Q: What does PBEsol-1/2 on S 3p, Se 4p and Zn 3d give for ordered ZnSe0.5S0.5 in #122 (shells: S 3p Se 4p Zn 3d)?
A: The excess of the least direct gap over the band gap in PBEsol-1/2 on S 3p, Se 4p and Zn 3d is 0.00 eV.